TiBr* → Ti* + Br* elementary step on the (110) facet of Al3Ti (Al termination, 5.7 Al(CH3)/nm² precoverage), 1.4 nm² of surface per periodic cell by harmonic transition-state theory on r²SCAN+rVV10//rev-vdW-DF2 (remark: the same calculation in rev-vdW-DF2 missed its lab check on clean surfaces' barriers; the layer rearranges into a lower form than its reference; the layer has a lower arrangement that the search missed; the barrier may be too high, as the path starts above the reactants' lowest state; the saddle has no imaginary mode on a rigid slab; counts from the reactant's rearranged layer; the top may be too high, as its layer is in a higher form than the reactant's; the search may have missed a lower arrangement of the layer) → log10 k_fwd (s⁻¹) at 200 °C -4.0, log10 k_fwd (s⁻¹) at 300 °C -1.2, log10 k_fwd (s⁻¹) at 400 °C 0.9
gaseous Mo(NH2)2Cl2 by ωB97X-D3(BJ) → total dipole moment 4.30 D
rutile SnO2 (P42/mnm), fluorine incorporated on the oxygen sublattice paired with nitrogen incorporated on the oxygen sublattice (FO–NO), charge +1, spin 1/2, about C2v symmetry, nucleus: O with 3 Sn at 2.07 Å, 2.94 Å from the atom with the most spin, mean of 4 alike by DD-PBE0 on HSE06 geometries → a_iso(¹⁷O) -0.17 MHz, electron–nuclear dipolar coupling constant T for ¹⁷O (A∥ = A_iso + 2T) -1.56 MHz, ¹⁷O quadrupolar coupling constant C_Q 6.39 MHz, N↑ − N↓ in the atom's Voronoi cell 0.006 electrons
the second transition state in the aqueous cleavage of the In-As bond of In(OH)2(H2O)-AsH2 (a cluster model of InAs) by OH⁻, 1 further explicit water, etchant at 1 mol/L, hydrolysis; at this point: H transfer by B3LYP-D4/C-PCM → In-As bond distance (bond to the leaving group) 4.425 Å, unsigned wavenumber of the imaginary mode 1244 cm-1